compound, system, method, remark, "integrated IR absorption intensity per cell, polarised along the surface normal [km/mol]"
Si(100)-(2×1) surface made up of H–Si–Si–OH dimers with all OH groups on one side of the row, "band of the Si-O stretch of O bonded to Hf and Si (mixed with the Hf-O stretch of O bonded to Hf and Si; one mode per cell) at the reacting site after the step O-H* + Hf(NEtMe)4 → O-Hf(NEtMe)3* + HNEtMe, computational cell 1.2 nm² in area", PBEsol, not checked against measurements; the product may have lower forms, 190
α-cristobalite SiO2(101) with 4.9 single silanols per nm², "band of the C-C stretch of CH bonded to two C and Ru (mixed with the bend of CH bonded to two C and Ru; the higher in wavenumber of 2 such; one mode per cell) at the reacting site after the step O-H* + Ru(EtCp)(dmpd) → O-Ru(EtCp)* + Hdmpd (dmpd = 2,4-dimethylpentadienyl), 1.6 nm² cell", r2SCAN+rVV10, not checked against measurements; the product may have lower forms, 0.2